First-principles data

When a gain peak (mostly the C-H stretch of CH bonded to two C and Ru; the lower in wavenumber of 2 such) in the infrared difference spectrum (after less before, reacting groups only, field normal to the surface, 20 cm-1 line width) of the step RuCp2 → Ru(C5H5)* + C5H5* on Ru(0001), with a quarter layer of O in hcp hollows (2×2) (1.0 nm² cell) is calculated with r2SCAN+rVV10 (remark: not checked against measurements; the product may have lower forms), the infrared intensity gained (per cell, as that of one line of the same height) is 1.0 km/mol.
We ran r2SCAN+rVV10 on a gain peak (mostly the O-H stretch of weakly hydrogen-bonded OH bonded to Si; the lower in wavenumber of 2 such) in the infrared difference spectrum (after less before, reacting groups only, field normal to the surface, 20 cm-1 line width) of the step Ta-O-H* + HfCl4 → Ta-O-HfCl3* + HCl (earlier: TaCl5 binds at O-H and loses Cl as HCl, then H2O replaces the grafted group's Cl with OH, releasing HCl (four times)) on α-cristobalite SiO2(101) with 4.9 single silanols per nm² (1.6 nm² cell) (remark: not checked against measurements; the product may have lower forms) and found that its infrared intensity gained (per cell, as that of one line of the same height) is 14 km/mol.
We ran r2SCAN+rVV10 on a gain peak (mostly the Si-H stretch of SiH bonded to three Si) in the infrared difference spectrum (after less before, reacting groups only, field normal to the surface, 20 cm-1 line width) of the step BH3(g) + H* → BH2* + H2(g) (at a surface Ge atom next to Si) on H-terminated Si(001)-(2×1) (2.4 nm² per periodic cell) (remark: not checked against measurements; the product may have lower forms) and found that its infrared intensity gained (per cell, as that of one line of the same height) is 11 km/mol.
When a gain peak (mostly the O-H stretch of weakly hydrogen-bonded OH bonded to Ga and W) in the infrared difference spectrum (after less before, reacting groups only, field normal to the surface, 20 cm-1 line width) of the step O-H* + WF6 → O-WF5* + HF on amorphous InGaZnO<sub>4</sub> surface model (OH coverage = 6.9 nm⁻²) (1.2 nm² per periodic cell) is calculated with r2SCAN+rVV10 (remark: not checked against measurements; one small patch, and a learned potential made the glass; the product may have lower forms), the infrared intensity gained (per cell, as that of one line of the same height) is 90 km/mol.